Crystal & Symmetry & Case & Theory & Remark & Distance between the Ca-O neighbours that the load stretches most (at 50% tensile strain) [Å] \\
\hline
calcium oxide & Fm$\bar{3}$m & in tension along [111], other stresses relaxed & r2SCAN & past the first instability in r2SCAN & 2.900 \\